r2SCAN shifted to the HSE06 gap run on La2AgIrO6 [R-3] finished: calculated onset energy in excess of the band gap Eg = 0.07 eV, photon energy hν at the 10 per micron onset of direct absorption = 1.47 eV, α_dir(589 nm) = 56 per μm, limiting efficiency of a 0.5-micrometre-thick solar cell based on the direct absorption spectrum = 31.1 %
r2SCAN+U shifted to the HSE06 gap run on AgW(PO4)2 [No. 12] finished: calculated onset energy in excess of the band gap Eg = 0.18 eV, photon energy hν at the 10 per micron onset of direct absorption = 3.44 eV, α_dir(589 nm) = 2.1 per μm, limiting efficiency of a 0.5-micrometre-thick solar cell based on the direct absorption spectrum = 19.3 %